Calculated properties

Compound & Space group & Theory & Formation energy [eV per atom] \\
\hline
NH$_{2}$Se$_{3}$Br$_{2}$ & P$\bar{1}$ & r²SCAN+D4 & -0.1 \\